DFT results

Crystal	Symmetry	Method	Incompressibility [GPa]
In<sub>2</sub>BiTe	R-3m	r2SCAN+rVV10	51
La2ZnGeO2	P63/mmc	r2SCAN	91